First-principles data

Formula & Symmetry & System & Method & Remark & Lowest stable charge [e] \\
\hline
Si2ON2 & Cmc21 & As on Si's site & DD-RSH-CAM & the carriers may be the host's own; a charge may not be stable; this method missed its lab check & -4 \\